Simulation summary

chalcopyrite copper aluminum diselenide ((100) plane strained biaxially by +3%, remaining dimensions unchanged) was studied in DFT-HSE06, where its ⟨dNN⟩ equals 2.453 angstrom, its minimum first-shell distance around Al equals 2.436 angstrom and its maximum distance from Al to its first-shell neighbors equals 2.438 angstrom.